DFT results

## In3Ga3AlSb7 (P1), neutral In interstitial, 28-atom cell, from the pure elements
hybrid DFT (HSE06) results
remark: doubtful
formation enthalpy: 2.10 eV

## bismuth telluride (Bi₂Te₃), neutral Bi vacancy defect (6-fold site) in a sheet, 30-atom host supercell, Bi-rich regime
DFT (PBEsol) results
remark: doubtful
formation enthalpy: 2.12 eV

## AlAs₂Ga₅Sb₄ (Pmm2, orthorhombic), neutral As-on-Ga antisite defect (site 1 of 5), 24-atom supercell, elemental reference states
GAM results
formation enthalpy: 1.43 eV

## Bi₂Sb₂Se₃Te₃ (C2/m, monoclinic), neutral Se self-interstitial, 30-atom supercell, elemental reference states
r2SCAN+D3(BJ) results
formation enthalpy: 1.27 eV

## Ti6GaSi (P-6m2), neutral Ga-on-Ti antisite (site 1 of 2), 24-atom cell, from the pure elements
r2SCAN-L results
remark: doubtful: it includes the strain energy of another functional's geometry
formation enthalpy: 0.06 eV

## MgPd₁₄Ti (P4/mmm, tetragonal), neutral Mg-on-Pd antisite defect (site 2 of 5), 32-atom supercell, elemental reference states
LAK results
remark: doubtful: it includes the strain energy of another functional's geometry
formation enthalpy: -1.54 eV

## tin sesquiselenide (Sn₂Se₃) (R3̄m, rhombohedral), neutral Se vacancy defect (3-fold site), 35-atom host supercell, Sn-rich regime
rVV10 results
formation enthalpy: 0.25 eV

## Au₂CsK₃Sb₂ (Pm, monoclinic), neutral Au vacancy defect, 32-atom supercell, elemental reference states
SevenNet-l3i5 (machine-learned potential) results
remark: doubtful: it relaxed to a cell whose proportions differ from the given one's by over 8%
formation enthalpy: 1.00 eV

## Al₆Ti₇ (R3̄m, rhombohedral), neutral Ti vacancy defect (6-fold site), 52-atom host supercell, Al-rich regime
BEEF-vdW results
remark: doubtful: it includes the strain energy of another functional's geometry
formation enthalpy: 0.57 eV

## Y2Au3Al4Sn (P-4m2), neutral Al vacancy (site 1 of 3), 40-atom cell, from the pure elements
MS0 results
remark: doubtful: it includes the strain energy of another functional's geometry
formation enthalpy: 2.60 eV

## Ag₂FeO₈RbV₂ (P3̄, trigonal), neutral vanadium-on-Ag antisite defect, 42-atom supercell, elemental reference states
DFT (PBEsol) results
remark: not the ground state
formation enthalpy: -2.35 eV

## shandite-type Pb₂Pd₃Se₂, neutral Pb self-interstitial, 28-atom supercell, elemental reference states
DFT (r2SCAN) results
formation enthalpy: 1.99 eV

## GaMg₃Ni₂ (Fd3̄m, cubic), neutral C in an interstitial position, 24-atom supercell, elemental reference states
DFT-LDA results
remark: doubtful: it includes the strain energy of another functional's geometry
formation enthalpy: 3.16 eV

## Ca₂Ge₂NiRh (P4̄m2, tetragonal), neutral Ni vacancy defect, 24-atom supercell, elemental reference states
DFT (r2SCAN) results
formation enthalpy: 0.73 eV

## VCrPd6 (P4/mmm), neutral Cr vacancy, 32-atom cell, from the pure elements
DFT (r2SCAN) results
remark: doubtful: it includes the strain energy of another functional's geometry
formation enthalpy: 1.38 eV

## Cd₄Hg₂Se₃Te₃ (Pm, monoclinic), neutral Cd vacancy defect (next to 1 Se and 3 Te), 24-atom supercell, elemental reference states
DFT (r2SCAN) results
formation enthalpy: 2.60 eV

## AlPt₆Zn₈ (R3̄, rhombohedral), neutral C in an interstitial position, 30-atom supercell, elemental reference states
DFT (PBEsol) results
formation enthalpy: 2.72 eV

## Cd2STe (P3m1), neutral Te interstitial, 36-atom cell, from the pure elements
PET-MAD-S 1.6 (machine-learned potential) results
formation enthalpy: 1.54 eV

## Al₃As₆GaIn₂ (P31m, trigonal), neutral Al-on-As antisite defect (next to 1 Al, 1 Ga and 2 In), 36-atom supercell, elemental reference states
r2SCAN+rVV10 results
remark: doubtful: it includes the strain energy of another functional's geometry
formation enthalpy: 2.94 eV

## copper germanate (CuGeO₃), neutral O vacancy defect (site 2 of 3) in a sheet, 30-atom supercell, elemental reference states
DFT (PBEsol) results
remark: not the ground state; doubtful
formation enthalpy: 2.73 eV

## Cu₃Pt₅ (R3̄m, rhombohedral), neutral Pt vacancy defect (site 1 of 3), 32-atom host supercell, Cu-rich regime
rMS-RPBEl results
remark: doubtful: it includes the strain energy of another functional's geometry
formation enthalpy: 1.46 eV

## Cu₃Pd₃Sn₂ (Pmm2, orthorhombic), neutral Cu-on-Pd antisite defect (site 2 of 2), 32-atom supercell, elemental reference states
DFT (r2SCAN) results
formation enthalpy: 0.67 eV

## CSi₃ (P3̄m1, trigonal), neutral Si vacancy defect (next to 4 Si), 32-atom host supercell, Si-rich regime
PBEsol+D3(BJ) results
remark: doubtful: it includes the strain energy of another functional's geometry
formation enthalpy: 0.60 eV

## GaPt₃Si₄Sr₂ (P4̄m2, tetragonal), neutral Ga-on-Si antisite defect (site 3 of 3), 30-atom supercell, elemental reference states
DFT (PBEsol) results
formation enthalpy: 0.08 eV

## Hg3Zn5S8 (Pm), neutral Hg-on-Zn antisite (site 2 of 5), 32-atom cell, from the pure elements
hybrid DFT (HSE06) results
remark: doubtful: it includes the strain energy of another functional's geometry
formation enthalpy: 1.51 eV

## PbSnSe2 (P-1), neutral Pb-on-Sn antisite (site 1 of 2), 24-atom cell, from the pure elements
DFT (r2SCAN) results
remark: doubtful: the cells may differ in a second way, such as a distortion that only some of them made, so their differences needn't come from the stated change
formation enthalpy: -0.61 eV

## scandium chromite (ScCrO₃) (Pnma, orthorhombic), neutral Sc vacancy defect, 40-atom supercell, elemental reference states
hybrid DFT (HSE06) results
remark: not the ground state; doubtful: it includes the strain energy of another functional's geometry
formation enthalpy: 11.55 eV

## ordered Hf₀.₂Ti₀.₈C (C2/m, monoclinic), neutral C vacancy defect (next to 2 Hf and 4 Ti), 30-atom supercell, elemental reference states
DFT (r2SCAN) results
formation enthalpy: 1.04 eV

## Ca₄Pd₃Rh (P4/mmm, tetragonal), neutral Pd vacancy defect (site 1 of 3), 32-atom supercell, elemental reference states
hybrid DFT (HSE06) results
remark: doubtful: it includes the strain energy of another functional's geometry
formation enthalpy: 1.15 eV

## NbO₄Ti (Cm, monoclinic), neutral O vacancy defect (site 8 of 9), 36-atom supercell, elemental reference states
DFT (PBEsol) results
formation enthalpy: 5.91 eV

## ordered AlAs₀.₅Sb₀.₅ (P3m1, trigonal), neutral As vacancy defect (site 1 of 2), 32-atom supercell, elemental reference states
rev-vdW-DF2 results
remark: doubtful: it includes the strain energy of another functional's geometry
formation enthalpy: 3.42 eV

## PdAuIn4 (P4/mmm), neutral Pd-on-Au antisite, 24-atom cell, from the pure elements
DFT-LDA results
remark: doubtful: it includes the strain energy of another functional's geometry
formation enthalpy: -0.49 eV